Simulation summary

* Sc3Fe (Pnma): DFT-r2SCAN formation energy per atom 0.05 eV atom⁻¹
* BiSbSeBr (R-3m): r2SCAN+rVV10 formation energy per atom -0.45 eV atom⁻¹
* MgIrCuGa (F-43m): DFT-r2SCAN formation energy per atom -0.32 eV atom⁻¹
* Sr2LaIr9 (R-3m): DFT-r2SCAN formation energy per atom -0.34 eV atom⁻¹
* GaCr2O6 (P4_2/mnm): r2SCAN+U formation energy per atom -1.90 eV atom⁻¹
* BaBe2(PO4)2 (P-3m1): DFT-r2SCAN formation energy per atom -2.92 eV atom⁻¹
* Tl3Cu2NiBr9 (P-3m1): r2SCAN+U+rVV10 formation energy per atom -0.64 eV atom⁻¹
* ordered K0.5Li1.5O (P2_1/c): DFT-r2SCAN formation energy per atom -1.73 eV atom⁻¹
* Cs2V4O9 (I-42d): r2SCAN+U formation energy per atom -2.49 eV atom⁻¹
* Rb2GeTe3 (C2/m): r2SCAN+rVV10 formation energy per atom -0.75 eV atom⁻¹
* Ga2OsO6 (P4_2/mnm): DFT-r2SCAN formation energy per atom -1.59 eV atom⁻¹
* LaAu6 (C2/c): DFT-r2SCAN formation energy per atom -0.48 eV atom⁻¹
* LaNiP2 (I-4m2): DFT-r2SCAN formation energy per atom -1.11 eV atom⁻¹
* RbCaAcCl6 (P-31c): r2SCAN+rVV10 formation energy per atom -2.69 eV atom⁻¹
* TiFePd6 (P4/mmm): DFT-r2SCAN formation energy per atom -0.41 eV atom⁻¹
* Sc3Bi2Te (C2/m): r2SCAN+rVV10 formation energy per atom -1.02 eV atom⁻¹
* FePa2S6 (P2_1/c): DFT-r2SCAN formation energy per atom -1.51 eV atom⁻¹
* La3Zn4Ge4 (Immm): DFT-r2SCAN formation energy per atom -0.69 eV atom⁻¹
* ordered YSb0.75As0.25 (Cmmm): r2SCAN+rVV10 formation energy per atom -1.49 eV atom⁻¹
* Ce2TaWN6 (P2_1/c): DFT-r2SCAN formation energy per atom -1.37 eV atom⁻¹
* ZrSCl3 (P2/c): r2SCAN+rVV10 formation energy per atom -1.85 eV atom⁻¹
* elpasolite Cs2KCuF6: DFT-r2SCAN formation energy per atom -2.60 eV atom⁻¹
* NaCaSmBr6 (P-31c): r2SCAN+rVV10 formation energy per atom -2.11 eV atom⁻¹
* Sc2ZrRh5Ge2 (P4/mbm): DFT-r2SCAN formation energy per atom -0.89 eV atom⁻¹
* WPdPt2 (P4/mmm): DFT-r2SCAN formation energy per atom -0.25 eV atom⁻¹
* Ba2LaPdO6 (Fm-3m): DFT-r2SCAN formation energy per atom -2.30 eV atom⁻¹
* Ba6AuAs (P-31c): DFT-r2SCAN formation energy per atom -0.59 eV atom⁻¹
* ZrRh4In3 (I4/mmm): DFT-r2SCAN formation energy per atom -0.69 eV atom⁻¹
* Er2Au5F21 (P-1): DFT-r2SCAN formation energy per atom -2.14 eV atom⁻¹
* CaCrO(PO4) (C2/c): r2SCAN+U formation energy per atom -2.81 eV atom⁻¹
* CuSbOS (P4/nmm): DFT-r2SCAN formation energy per atom -0.65 eV atom⁻¹
* Co4RhAl5 (P4/mmm): DFT-r2SCAN formation energy per atom -0.66 eV atom⁻¹